{"compound": "Fe3PdNi2", "space_group": "C2/m", "system": "+1% biaxial strain in the (001) plane", "method": "WC", "N(E) within ~0.2 eV of EF [states/eV per atom]": 0.819, "degree of spin polarisation around EF [%]": -61.94, "largest local magnetic moment (spin contribution) [μB]": 2.825}
{"compound": "MgGa2C2", "space_group": "P-6m2", "method": "r2SCAN", "E_form [eV/atom]": 0.70}
{"compound": "Mn2NiS2Se", "space_group": "P3m1", "method": "PBEsol", "remark": "doubtful", "E_form [eV/atom]": -0.38}
{"compound": "Hf2Se3S", "system": "sheet, -1.6% uniaxial strain along a shortest lattice vector", "method": "PBE0@PBE", "IP [eV]": 6.23}
{"compound": "TlTaO4", "space_group": "Cmc21", "method": "MACE-MPA-0 (machine-learned potential)", "softest optical mode frequency at q = 0 (negative if unstable) [cm⁻¹]": 63.33}
{"compound": "Sr2HfTaO6", "space_group": "P4/mmm", "method": "r2SCAN", "N(E) within ~0.2 eV of EF [states/eV per atom]": 0.233}
{"compound": "B1 cesium fluoride", "method": "revPBE", "computed E_gap [eV]": 5.46, "measured": "band gap = 9.8 eV (single crystal, direct)"}
{"compound": "SiGe", "space_group": "P63/mmc", "method": "LDA", "N(E) within ~0.2 eV of EF [states/eV per atom]": 0.342, "⟨vF⟩ [10⁵ m/s]": 11.93}